compound & symmetry & theory & remark & energy relative to zinc blende [meV atom⁻¹] \\
\hline
GaP & P6$_{3}$/mmc, No. 194 & DFT-r2SCAN & doubtful: it includes the strain energy of another functional's geometry & 504.3 \\
CdS & P-6m2 & DFT (LDA) & doubtful: it includes the strain energy of another functional's geometry & 258.8 \\
rock-salt SiC & - & PET-MAD-S 1.6 (machine-learned potential) & - & 798.8 \\